gas-phase reaction GaF3(OMe2) → GaF3 + Me2O by ωB97M(2)//PBE0-D3(BJ) (remark: this method missed its lab check) => bond-breaking enthalpy at 298 K 126.1 kJ/mol
gas-phase reaction MoFCl4 → MoCl4 + F by r2SCAN-D4//PBE0-D3(BJ) => bond-breaking enthalpy at 298 K 348.8 kJ/mol